First-principles data

r²SCAN+rVV10 gives monoclinic P21/c Hf₀.₅Zr₀.₅O₂ doped with 12.5% Ti on the cation sites (in-plane cell vectors of the polar phase's (001) plane scaled by -2% biaxial strain, own orientation of lowest energy, one special quasi-random Hf₁₄Zr₁₄Ti₄O₆₄ cell) a unit-cell volume per cation site of 33.01 Å³ and an average biaxial film stress σf (compressive negative) of -8.8 GPa.
r²SCAN+rVV10 predicts that polar orthorhombic (Pca21) HfO₂ with Al on 6.25% of the cation sites and Ta on 6.25% of the cation sites ((001) film, -2% biaxial strain, one Hf₂₈Al₂Ta₂O₆₄ SQS, lowest-barrier unconstrained switching path found, 32 f.u.) has a saddle-point volume per cation site of 31.96 Å³ and a theoretical Eg (at the transition state) of 4.19 eV.
r²SCAN+rVV10 predicts that oxygen-deficient ZrO₂ in the antipolar Pbca phase, with 3.12% of oxygen sites empty and no charge compensation (Zr₃₂O₆₂ cell, energetically most favorable orientation of this phase when held to the polar phase's (111) plane at 0% equibiaxial strain) has a unit-cell volume per cation site of 33.62 Å³ and an average biaxial film stress σf (compressive negative) of 1.0 GPa.
r²SCAN+rVV10 gives antipolar o-Hf₀.₇₅Zr₀.₂₅O₂ (Pbca) with 12.5% Sc cation substitution compensated by 3.12% vacancies on the O sublattice (fully relaxed Hf₂₁Zr₇Sc₄O₆₂ supercell, one special quasi-random structure) a unit-cell volume per cation site of 33.10 Å³.
r²SCAN+rVV10 gives carbon-doped polar orthorhombic ZrO₂ (space group Pca2_1), C on 3.12% of anion sites, compensating V_O on 3.12% of O sites (Zr₃₂C₂O₆₀ supercell, cell shape and volume relaxed to zero stress) a unit-cell volume per cation site of 34.06 Å³ and a mean polar off-site displacement of the anion sublattice from fluorite of 0.240 Å.
r²SCAN+rVV10 predicts that scandium-doped wurtzite ZnO (8.33% of the cation sites) with 4.17% compensating cation vacancies (fully relaxed Zn₄₂Sc₄O₄₈ supercell, one special quasi-random structure) has a unit-cell volume per cation site of 23.61 Å³, a ratio of lattice constants c/a of 1.565 and a ū (cell-averaged internal parameter) of 0.3961.
r²SCAN+rVV10 predicts that tetragonal ZrO₂:Ca,Ta (P42/nmc, 6.25% Ca and 12.5% Ta relative to all cations) (fully relaxed Zr₂₆Ta₄Ca₂O₆₄ supercell, one special quasi-random structure) has a unit-cell volume per cation site of 33.65 Å³.
r²SCAN+rVV10 gives polar orthorhombic (Pca21) HfO2 with Tb on 6.25% of the cation sites and compensating vacancies on 1.56% of the O sites (stress-free, one quasi-random Hf30Tb2O63 cell, uniform polarization reversal with the polar and spacer layers swapping roles) (remark: another path to the same state is lower; 4f levels left out) a saddle-point volume per cation site of 35.58 Å³ and a theoretical Eg (at the transition state) of 3.96 eV.
r²SCAN+rVV10 gives polar orthorhombic (Pca21) ZrO2 with Er on 6.25% of the cation sites and compensating vacancies on 1.56% of the O sites ((001) film at -2% biaxial strain, one quasi-random Zr30Er2O63 cell, uniform polarization reversal through the tetragonal structure) (remark: 4f levels left out) a saddle-point volume per cation site of 33.29 Å³ and a theoretical Eg (at the transition state) of 4.08 eV.
r²SCAN+rVV10 predicts that t-HfO₂:Mg (P42/nmc) with 6.25% Mg on the cation sublattice and 3.12% charge-compensating V_O on the O sublattice (in-plane cell vectors of the polar phase's (001) plane scaled by -2% biaxial strain, own orientation of lowest energy, one special quasi-random Hf₃₀Mg₂O₆₂ cell) (remark: the tetragonal cell is distorted, and is tetragonal only on average) has a unit-cell volume per cation site of 32.38 Å³ and an average biaxial film stress σf (compressive negative) of -4.6 GPa.
r²SCAN+rVV10 predicts that the polar Pca2₁ phase of ZrO₂ with 6.25 cat.% Ca and compensating vacancies on 3.12% of O sites ((001)-oriented film at 0% epitaxial strain, biaxial, one Zr₃₀Ca₂O₆₂ special quasirandom structure, uniform switching through the Pbcm phase, oxygen ions passing through the cation planes) (remark: the polar phase is strongly distorted) has a saddle-point volume per cation site of 33.51 Å³ and a theoretical Eg (at the transition state) of 3.72 eV.
r²SCAN+rVV10 predicts that layered hexagonal ZnO alloyed with Li and B (4.17% and 4.17% of the cation sublattice, respectively), flat layers imposed (fully relaxed Zn₄₄Li₂B₂O₄₈ supercell, one special quasi-random structure) has a unit-cell volume per cation site of 22.08 Å³ and a ratio of lattice constants c/a of 1.353.
r²SCAN+rVV10 gives the polar Pca2₁ phase of Hf₀.₅Zr₀.₅O₂ with 6.25 cat.% Lu and compensating vacancies on 1.56% of O sites ((111)-oriented film at -2% epitaxial strain, biaxial, one Hf₁₅Zr₁₅Lu₂O₆₃ special quasirandom structure, uniform switching through the Pbcm phase, oxygen ions passing through the cation planes) a saddle-point volume per cation site of 32.43 Å³ and a theoretical Eg (at the transition state) of 3.60 eV.
r²SCAN+rVV10 gives polar orthorhombic (Pca21) ZrO2 with Sn on 6.25% of the cation sites ((111) film at +2% biaxial strain, one quasi-random Zr30Sn2O64 cell, uniform polarization reversal with the polar and spacer layers swapping roles) (remark: another path to the same state is lower) a saddle-point volume per cation site of 36.13 Å³ and a theoretical Eg (at the transition state) of 4.69 eV.
r²SCAN+rVV10 gives tetragonal (P42/nmc) Hf₀.₅Zr₀.₅O₂:Y,F with Y at a cation-site fraction of 3.12% and F at an anion-site fraction of 1.56% (fully relaxed Zr₁₆Hf₁₅YO₆₃F supercell, one special quasi-random structure) a unit-cell volume per cation site of 33.47 Å³.
r²SCAN+rVV10 predicts that wurtzite AlN alloyed with In and La at 8.33% and 8.33% of the cation sites, respectively (zero stress, one Al₄₀In₄La₄N₄₈ SQS supercell, best unconstrained minimum-energy path found for switching 48 f.u.) has a saddle-point volume per cation site of 23.59 Å³, a c/a ratio in the transition-state geometry of 1.643 and a theoretical Eg (at the transition state) of 2.70 eV.
r²SCAN+rVV10 gives polar orthorhombic (Pca21) Hf0.5Zr0.5O2 with Er on 6.25% of the cation sites and compensating vacancies on 1.56% of the O sites ((111) film at 0% biaxial strain, one quasi-random Hf15Zr15Er2O63 cell, uniform polarization reversal with oxygen crossing the cation planes, through Pbcm) (remark: 4f levels left out) a saddle-point volume per cation site of 33.30 Å³ and a theoretical Eg (at the transition state) of 3.85 eV.
r²SCAN+rVV10 predicts that germanium-doped Hf₀.₇₅Zr₀.₂₅O₂ in the polar Pca2_1 phase, Ge on 3.12% of cation sites (fully relaxed Hf₂₃Zr₈GeO₆₄ supercell, one special quasi-random structure) has a unit-cell volume per cation site of 33.27 Å³ and a mean polar off-site displacement of the anion sublattice from fluorite of 0.266 Å.
r²SCAN+rVV10 gives ZnS (wurtzite) (stress-free, lowest unconstrained path found for polarization reversal in 48 formula units) a saddle-point volume per cation site of 39.69 Å³, a c/a ratio in the transition-state geometry of 1.642 and a theoretical Eg (at the transition state) of 2.79 eV.
r²SCAN+rVV10 gives the polar Pca2₁ phase of HfO₂ with 12.5 cat.% La and compensating vacancies on 3.12% of O sites ((001) film, +2% biaxial strain, one Hf₂₈La₄O₆₂ SQS, lowest-barrier unconstrained switching path found, 32 f.u.) (remark: the polar phase is strongly distorted) a saddle-point volume per cation site of 35.62 Å³ and a theoretical Eg (at the transition state) of 4.14 eV.
r²SCAN+rVV10 gives the antipolar Pbca phase of ZrO₂ with 6.25% cation-site Sc and 3.12% anion-site H substitution (fully relaxed Zr₃₀Sc₂O₆₂H₂ supercell, one special quasi-random structure) a unit-cell volume per cation site of 33.56 Å³.
r²SCAN+rVV10 gives wurtzite Al0.75Sc0.25N with Mg on 8.33% of the cation sites and Ti on 8.33% of the cation sites (stress-free, one quasi-random Al28Sc12Ti4Mg4N48 cell, uniform polarization reversal through the layered hexagonal structure) a saddle-point volume per cation site of 22.11 Å³, a c/a ratio in the transition-state geometry of 1.311 and a theoretical Eg (at the transition state) of 1.55 eV.
r²SCAN+rVV10 gives rock salt AlN with C on 2.08% of the anion sites and O on 2.08% of the anion sites (Al₄₈CN₄₆O supercell, cell shape and volume relaxed to zero stress) a unit-cell volume per cation site of 16.48 Å³.
r²SCAN+rVV10 predicts that polar orthorhombic (Pca21) ZrO2 ((011) film at -3% biaxial strain, uniform polarization reversal with the polar and spacer layers swapping roles) has a saddle-point volume per cation site of 33.03 Å³ and a theoretical Eg (at the transition state) of 4.50 eV.
r²SCAN+rVV10 gives antipolar orthorhombic (Pbca) ZrO2 with Zn on 3.12% of the cation sites and compensating vacancies on 1.56% of the O sites (clamped to the polar phase's (001) plane at -2% biaxial strain, in its own lowest orientation, one quasi-random Zr31ZnO63 cell) a unit-cell volume per cation site of 33.64 Å³ and an average biaxial film stress σf (compressive negative) of 0.0 GPa.
r²SCAN+rVV10 gives wurtzite AlN with B on 12.5% of the cation sites and La on 12.5% of the cation sites (stress-free, one quasi-random Al36B6La6N48 cell, uniform polarization reversal through the layered hexagonal structure) a saddle-point volume per cation site of 21.85 Å³, a c/a ratio in the transition-state geometry of 1.253 and a theoretical Eg (at the transition state) of 1.88 eV.
r²SCAN+rVV10 predicts that AlN, layered hexagonal, buckling suppressed by constraint, Sb dopant on 8.33% of cation sites (fully relaxed Al₄₄Sb₄N₄₈ supercell, one special quasi-random structure) has a unit-cell volume per cation site of 20.58 Å³ and a ratio of lattice constants c/a of 1.256.
r²SCAN+rVV10 gives wurtzite AlN alloyed with Zn and Si at 16.7% and 16.7% of the cation sites, respectively ((0001) film, -1% biaxial strain, one Al₃₂Zn₈Si₈N₄₈ SQS, lowest-barrier unconstrained switching path found, 48 f.u.) a saddle-point volume per cation site of 20.83 Å³, a c/a ratio in the transition-state geometry of 1.668 and a theoretical Eg (at the transition state) of 2.96 eV.
r²SCAN+rVV10 gives antipolar o-Hf₀.₅Zr₀.₅O₂ (Pbca) with 18.8% Eu cation substitution compensated by 4.69% vacancies on the O sublattice (fully relaxed Hf₁₃Zr₁₃Eu₆O₆₁ supercell, one special quasi-random structure) (remark: the antipolar phase is strongly distorted; a more distorted form of the stress-free antipolar phase is lower) a unit-cell volume per cation site of 34.59 Å³.
r²SCAN+rVV10 gives polar orthorhombic (Pca21) Hf₀.₅Zr₀.₅O₂ with Sr on 6.25% of the cation sites and Nb on 12.5% of the cation sites (zero stress, single Hf₁₃Zr₁₃Nb₄Sr₂O₆₄ SQS, homogeneous polarization switching via the tetragonal phase) a saddle-point volume per cation site of 34.02 Å³ and a theoretical Eg (at the transition state) of 3.46 eV.
r²SCAN+rVV10 predicts that the polar Pca2₁ phase of ZrO₂ with 6.25 cat.% La and compensating vacancies on 1.56% of O sites ((111)-oriented film at +1% epitaxial strain, biaxial, one Zr₃₀La₂O₆₃ special quasirandom structure, uniform switching through the Pbcm phase, oxygen ions passing through the cation planes) has a saddle-point volume per cation site of 34.40 Å³ and a theoretical Eg (at the transition state) of 3.86 eV.
r²SCAN+rVV10 gives layered hexagonal GaN alloyed with Zn and Ti (8.33% and 8.33% of the cation sublattice, respectively), flat layers imposed (pinned to the wurtzite polymorph's (0001) surface mesh, biaxial in-plane strain of +2%, cation disorder from a single Ga₄₀Zn₄Ti₄N₄₈ SQS) a unit-cell volume per cation site of 22.07 Å³, a ratio of lattice constants c/a of 1.472 and an average biaxial film stress σf (compressive negative) of -8.2 GPa.